Compound & Space group & System & Functional & Calculated direct gap E$_g$,dir [eV] \\
\hline
B$_7$P$_2$As$_3$Sb$_2$ & R3m & - & GW (G0W0@r2SCAN) & 2.117 \\
ScTaO4 & Cmmm & - & r2SCAN & 3.132 \\
Ba$_3$Sb$_2$S$_4$Te$_2$ & R$\bar{3}$m & - & BEEF-vdW & 0.641 \\
Al4As3Sb & Pmm2 & at 1.5 GPa & DSH & 1.550 \\